Calculated properties

rock-salt CrN [Fm-3m], Ru substituting for Cr, 1 in 16 by SevenNet-0 (machine-learned potential) (remark: not the ground state) => substitution energy 2.99 eV
Mo3TaSeS5Te2 [Cm] by rev-vdW-DF2 (remark: doubtful: it includes the strain energy of another functional's geometry) => energy of mixing from TaMo3Se6Te2 and TaMo3S6Te2 in the Cm structure -8.899 meV/atom
In2PBi(110) [I-42d], 4.5 Å thick film by HISS+SOC => calculated band gap 1.75 eV
FeCa3N3 [P63/m], neutral Fe vacancy defect (Vac_Fe), 28-atom supercell by HSE => density of states within about 0.4 eV of the Fermi level 0.120 states/eV per atom, net spin moment of the cell 0.082 μB, largest spin moment on one atom 2.128 μB